{"compound": "rhombohedral Hf₂CN", "space_group": "R3̄m", "system": "Zr_Hf (next to 3 C and 3 N), 6.25% Zr doping", "method": "GGA-PBEsol", "near-Fermi-level density of states (DOS, window half-width ≈ 0.4 eV) [states/eV per atom]": 0.237}
{"compound": "cubic Ni₃CoSi₈", "space_group": "Pm3̄m", "method": "RPBE", "remark": "doubtful", "near-Fermi-level density of states (DOS, window half-width ≈ 0.4 eV) [states/eV per atom]": 0.163}
{"compound": "Pd", "space_group": "Fm-3m", "method": "LDA", "remark": "doubtful", "near-Fermi-level density of states (DOS, window half-width ≈ 0.4 eV) [states/eV per atom]": 1.591}
{"compound": "trigonal ordered PbGe₂.₅Si₂.₅", "space_group": "P3m1", "method": "GGA-PBE", "near-Fermi-level density of states (DOS, window half-width ≈ 0.4 eV) [states/eV per atom]": 0.104}
{"compound": "Ag3AsS4", "space_group": "P-43m", "system": "Ge substituting for As, 1 in 4", "method": "r²SCAN", "remark": "doubtful", "near-Fermi-level density of states (DOS, window half-width ≈ 0.4 eV) [states/eV per atom]": 0.188}
{"compound": "tetragonal ordered Hf₁.₅Zr₀.₅CN", "space_group": "I4/mmm", "system": "O_N, site fraction 1/8", "method": "r²SCAN", "near-Fermi-level density of states (DOS, window half-width ≈ 0.4 eV) [states/eV per atom]": 0.212}
{"compound": "monoclinic WTaGe₂Si₂", "space_group": "Cm", "method": "LDA", "near-Fermi-level density of states (DOS, window half-width ≈ 0.4 eV) [states/eV per atom]": 0.264}
{"compound": "Al", "system": "Nᵢ×, calculated in a cell of 36 atoms", "method": "r²SCAN", "near-Fermi-level density of states (DOS, window half-width ≈ 0.4 eV) [states/eV per atom]": 0.376}
{"compound": "6R-TaS2", "space_group": "R3m", "system": "neutral S vacancy (site 3 of 4), 24-atom cell", "method": "rVV10", "near-Fermi-level density of states (DOS, window half-width ≈ 0.4 eV) [states/eV per atom]": 0.561}
{"compound": "Ti2MnOs", "space_group": "Fm-3m", "method": "GGA-PBE", "near-Fermi-level density of states (DOS, window half-width ≈ 0.4 eV) [states/eV per atom]": 0.698}
{"compound": "tetragonal AgMg", "space_group": "P4/mmm", "system": "Cd_Ag, 1-in-16 doping, with +1.5% equibiaxial strain parallel to (001)", "method": "optB88-vdW", "near-Fermi-level density of states (DOS, window half-width ≈ 0.4 eV) [states/eV per atom]": 0.299}
{"compound": "monoclinic MoTiW₂O₈", "space_group": "Cm", "system": "N_O (site 6 of 8), 6.25% N doping", "method": "rev-vdW-DF2", "near-Fermi-level density of states (DOS, window half-width ≈ 0.4 eV) [states/eV per atom]": 0.224}
{"compound": "trigonal PdTiGe", "space_group": "P31m", "system": "Al_Ge (next to 3 Pd and 6 Ti), site fraction 1/9", "method": "GGA-PBEsol", "near-Fermi-level density of states (DOS, window half-width ≈ 0.4 eV) [states/eV per atom]": 0.701}
{"compound": "tetragonal AlHf", "space_group": "P4/mmm", "system": "Nb_Hf, 25% Nb doping", "method": "GGA-PBE", "near-Fermi-level density of states (DOS, window half-width ≈ 0.4 eV) [states/eV per atom]": 0.647}
{"compound": "SnGe5", "space_group": "P3m1", "system": "In substituting for Sn, 1 in 4", "method": "GGA-PBE", "near-Fermi-level density of states (DOS, window half-width ≈ 0.4 eV) [states/eV per atom]": 0.123}
{"compound": "trigonal AlNbTiC", "space_group": "P3̄m1", "method": "LAK", "near-Fermi-level density of states (DOS, window half-width ≈ 0.4 eV) [states/eV per atom]": 0.312}
{"compound": "trigonal MoP", "space_group": "P3m1", "system": "S_P, site fraction 1/18", "method": "GGA-PBE", "near-Fermi-level density of states (DOS, window half-width ≈ 0.4 eV) [states/eV per atom]": 0.394}
{"compound": "monoclinic Zr₆CN₅", "space_group": "P2/m", "system": "Vac_Zr× (site 3 of 4), calculated in a cell of 24 atoms", "method": "GGA-PBEsol", "near-Fermi-level density of states (DOS, window half-width ≈ 0.4 eV) [states/eV per atom]": 0.206}
{"compound": "Zr2TiSe6", "space_group": "C2/m", "method": "vdW-DF-cx", "near-Fermi-level density of states (DOS, window half-width ≈ 0.4 eV) [states/eV per atom]": 0.221}
{"compound": "zinc-blende Sn₀.₅Ge₀.₅", "system": "Al_Sn, 12.5% Al doping", "method": "GGA-PBEsol", "remark": "doubtful", "near-Fermi-level density of states (DOS, window half-width ≈ 0.4 eV) [states/eV per atom]": 0.168}
{"compound": "tetragonal Ni₂CoMgC", "space_group": "P4/mmm", "method": "GGA-PBEsol", "near-Fermi-level density of states (DOS, window half-width ≈ 0.4 eV) [states/eV per atom]": 0.644}
{"compound": "orthorhombic Ni₄Rh", "space_group": "Immm", "method": "r²SCAN+rVV10", "near-Fermi-level density of states (DOS, window half-width ≈ 0.4 eV) [states/eV per atom]": 1.118, "electron spin polarization in an energy window around E_F [%]": -64.05, "largest single-site spin moment (m_max) [Bohr magnetons]": 0.827}
{"compound": "tetragonal AuNa₂", "space_group": "I4/mcm", "system": "Ag_Na, site fraction 1/16", "method": "LDA", "near-Fermi-level density of states (DOS, window half-width ≈ 0.4 eV) [states/eV per atom]": 0.284}
{"compound": "rhombohedral Si₂CGe", "space_group": "R3m", "system": "P_C, site fraction 1/7", "method": "RPBE+SOC", "near-Fermi-level density of states (DOS, window half-width ≈ 0.4 eV) [states/eV per atom]": 0.204}